Computed values

compound	space group	system	functional	hole eff. mass (directional harmonic avg.) [m_0]	strain energy per atom [meV per atom]	avg. in-plane stress (+ = tension) [GPa]
Pb3STe2	Immm	ε_biax = +1.5% in the (010) plane	DFT-r2SCAN	0.146	5.321	1.731